Calculated properties

| Compound | Space group | Theory | Result |
|---|---|---|---|
| KTlS2 | I4/mcm, no. 140 | r2SCAN meta-GGA | enthalpy of formation -0.8 eV atom⁻¹ |
| ScZrCu2Ga2 | P-6m2, no. 187 | GGA-PBEsol | volume 16 Å³/atom |